Simulation summary

Task: estimate the GGA-PBE result for Mg2Cd2Se3Te [Pmm2, #25].
Answer: volume 30 Å³/atom

Q: What does GGA-PBE give for InAlAsSb [Pmm2] (remark: doubtful: the gap is so narrow that the bands may be crossed or inverted)?
A: The calculated band gap is 0.0 eV.

Q: What does r²SCAN give for SrCu2O3 [Cmmm, #65] (remark: without LO-TO splitting)?
A: The top optical phonon is 600 cm-1.

Q: What does GFN1-xTB (tight binding) give for SiGe [Pmma, #51] ((100) biaxial strain, ε = +1.2%)?
A: The energy relative to the unstrained cell is 3.076 meV/atom and the mean in-plane stress, positive in tension is 1.752 GPa.

Q: What does B3LYP give for BiSb3Se3Te3 [R3m] (+0.8% uniaxial strain along [100])?
A: The calculated band gap is 0.9 eV.

Task: estimate the GGA-PBE result for CdZnTe2 [P-4m2] (+1.6% uniaxial strain along [001]) (remark: doubtful).
Answer: mean electronic relative permittivity 9.747 and long-wavelength refractive index (mean over directions) 3.122

Q: What does GGA-PBE give for HfZrSe4 [I-4m2, #119] (uniaxially strained by -1.5% along [001])?
A: The volume is 27 Å³/atom.

Q: What does PET-OMat-S (machine-learned potential) give for CrBrCl [P4/nmm, #129]?
A: The lowest optical phonon at the zone centre (negative if imaginary) is -156.9 cm⁻¹.